DFT results

Formula & Case & Method & Remark & Result \\
\hline
PtSSe (S-Pt-Se from the bottom) on SnS$_{2}$ bilayer sliding from AbC AcB to AbC BaC stacking & sites lettered from the bottom, anions in capitals, strained to a common lattice & optB86b-vdW & not checked against measurements & lattice const. 3.646 Å; change in the potential step ΔV = V(vacuum above) − V(vacuum below) -203.8 mV; switchable out-of-plane polarization P_2D (half the absolute change in dipole per area) 0.902 pC/m \\
a parallel bilayer of CdI2-type PbBr2 sliding from AbC AbC to AbC BcA stacking & sites lettered from the bottom, anions in capitals & DFT (LDA) & not checked against measurements & lattice constant (fixed at the monolayer value) 4.282 Å; sliding barrier out of AbC AbC stacking 22.09 meV per unit cell; area-normalised sliding barrier from the AbC AbC stacking 1.391 meV/Å²; ΔE$_{slide}$ out of AbC BcA stacking 19.65 meV per unit cell; peak interlayer shear stress out of AbC AbC stacking 297 MPa \\
an antiparallel bilayer of CdCl2 on HfSe2 sliding from AbC AcB to AbC BaC stacking & sites lettered from the bottom, anions in capitals, strained to a common lattice & DFT (LDA) & not checked against measurements & lattice const. 3.698 Å; change in the potential step ΔV = V(vacuum above) − V(vacuum below) -52.0 mV; switchable out-of-plane polarization P_2D (half the absolute change in dipole per area) 0.230 pC/m; sliding barrier out of AbC AcB stacking 18.02 meV per unit cell; sliding barrier per area out of AbC AcB stacking 1.521 meV/Å²; sliding barrier out of AbC BaC stacking 6.30 meV per unit cell \\
a bilayer of PtSSe (S-Pt-Se from the bottom) on PtSe2 sliding from AbC AcB to AbC BaC stacking & sites lettered from the bottom, anions in capitals, strained to a common lattice & DFT (LDA) & not checked against measurements & lattice const. 3.636 Å; change in the potential step ΔV = V(vacuum above) − V(vacuum below) -235.7 mV; switchable out-of-plane polarization P_2D (half the absolute change in dipole per area) 1.044 pC/m; sliding barrier out of AbC BaC stacking 44.49 meV per unit cell; sliding barrier per area out of AbC BaC stacking 3.885 meV/Å²; sliding barrier out of AbC AcB stacking 27.02 meV per unit cell \\
R-type (parallel) bilayer GaS sliding from the AbbA BccB state to the AbbA CaaC state & under a vertical pressure of 1 GPa, sites lettered from the bottom, anions in capitals & optB86b-vdW & not checked against measurements & lattice constant (fixed at the monolayer value) 3.592 Å; change in the potential step ΔV = V(vacuum above) − V(vacuum below) 45.0 mV; switchable out-of-plane polarization P_2D (half the absolute change in dipole per area) 0.199 pC/m; ideal interlayer shear strength 461 MPa; 2D elastic stiffness constant C$_{11}$ of the monolayer 86.4 N/m; 2D elastic stiffness constant C$_{12}$ of the monolayer 20.1 N/m \\
WS$_{2}$ multilayer of 6 layers stacked AbA/CaC/BcB/CaC/AbA/BcB from the bottom up & sites lettered from the bottom, anions in capitals & rev-vdW-DF2 & not checked against measurements & lattice constant (fixed at the monolayer value) 3.170 Å; ΔV (top vacuum − bottom vacuum) -61.1 mV; out-of-plane 2D polarisation (positive upwards) -0.541 pC/m \\
bilayer of H-WSTe (Te-W-S from the bottom) on H-WSTe (S-W-Te from the bottom) sliding from AbA BcB to AbA CaC stacking & sites lettered from the bottom, anions in capitals & rev-vdW-DF2 & not checked against measurements & lattice constant (fixed at the monolayer value) 3.346 Å; change in the potential step ΔV = V(vacuum above) − V(vacuum below) 38.2 mV; switchable out-of-plane polarization P_2D (half the absolute change in dipole per area) 0.169 pC/m; 2D elastic stiffness constant C$_{11}$ of the monolayer 120.4 N/m; 2D elastic stiffness constant C$_{12}$ of the monolayer 20.3 N/m \\
MoSSe (Se-Mo-S upward) sliding atop MoSSe (S-Mo-Se upward) from AbA BcB to AbA CaC stacking & under a vertical pressure of 4 GPa, sites lettered from the bottom, anions in capitals & DFT (LDA) & not checked against measurements & lattice constant (fixed at the monolayer value) 3.182 Å; change in the potential step ΔV = V(vacuum above) − V(vacuum below) 186.7 mV; switchable out-of-plane polarization P_2D (half the absolute change in dipole per area) 0.826 pC/m; sliding barrier ΔE 45.27 meV per unit cell; activation energy per unit area for layer sliding 5.165 meV/Å²; ideal interlayer shear strength 1417 MPa \\
an antiparallel bilayer of CdCl2 on GaSe sliding from AbbA BaC to AbbA CbA stacking & sites lettered from the bottom, anions in capitals, strained to a common lattice & DFT (LDA) & not checked against measurements & lattice const. 3.719 Å; change in the potential step ΔV = V(vacuum above) − V(vacuum below) 26.7 mV; switchable out-of-plane polarization P_2D (half the absolute change in dipole per area) 0.118 pC/m; sliding barrier out of AbbA BaC stacking 12.71 meV per unit cell; sliding barrier per area (out of AbbA BaC stacking) 1.061 meV/Å²; barrier to slide out of AbbA CbA stacking 11.83 meV per unit cell \\
two parallel MoSi$_{2}$N$_{4}$ layers sliding from AbBcBbA BcCaCcB to AbBcBbA CaAbAaC registry & at -4% biaxial strain, sites lettered from the bottom, anions in capitals & DFT (LDA) & not checked against measurements & lattice parameter fixed to that of the isolated monolayer at the same strain 2.763 Å; change in the potential step ΔV = V(vacuum above) − V(vacuum below) -159.9 mV; switchable out-of-plane polarization P_2D (half the absolute change in dipole per area) 0.708 pC/m; sliding barrier ΔE 6.50 meV per unit cell; activation energy per unit area for layer sliding 0.982 meV/Å²; ideal interlayer shear strength 310 MPa \\
bilayer of H-MoSeTe (Se-Mo-Te from the bottom) on H-MoSeTe (Te-Mo-Se from the bottom) sliding from AbA BcB to AbA CaC stacking & sites lettered from the bottom, anions in capitals & rev-vdW-DF2 & not checked against measurements & lattice constant (fixed at the monolayer value) 3.409 Å; change in the potential step ΔV = V(vacuum above) − V(vacuum below) 150.8 mV; switchable out-of-plane polarization P_2D (half the absolute change in dipole per area) 0.668 pC/m; 2D elastic stiffness constant C$_{11}$ of the monolayer 101.2 N/m; 2D elastic stiffness constant C$_{12}$ of the monolayer 21.3 N/m \\
bilayer of GaSe-type GaInS2 (S-In-Ga-S from the bottom) on PtSe2 sliding from AbC AbbA to AbC BccB stacking & sites lettered from the bottom, anions in capitals, strained to a common lattice & rev-vdW-DF2 & not checked against measurements & lattice const. 3.723 Å; change in the potential step ΔV = V(vacuum above) − V(vacuum below) -75.5 mV; switchable out-of-plane polarization P_2D (half the absolute change in dipole per area) 0.334 pC/m \\